Calculations on the Al-Y pair (Al_Zr–Y_Hf) in HfZrO4 (HZO) (Pc) (ordered alloy, lowest-energy configuration for each charge state) with HSE06 (remark: it may have changed its form; not checked against measurements) yield a change in formation energy at -2% biaxial strain in the (001) plane (charge -2, Fermi level at the valence band top) of 21 meV and a change in formation energy at -1% strain under uniaxial stress along [100] (charge -2, Fermi level at the valence band top) of -18 meV.